DFT results

H interstitial defect near the Al₂O₃–GaN(0001) interface, depth 3.7 Å in amorphous Al₂O₃ from interface 1 (Ga-polar (0001) GaN/a-Al₂O₃), q = +1: bonded to 1 O, q = -1: bonded to 2 Al; HSE06 (remark: one site in one model; one charge is only metastable; its depth differs with its charge; this method missed its lab check); transition level above valence band of GaN (+1/0): 4.59 eV; transition level below conduction band of GaN (+1/0): -1.38 eV; transition level above valence band of amorphous Al2O3 (+1/0): 5.40 eV; transition level below conduction band of amorphous Al2O3 (+1/0): 0.03 eV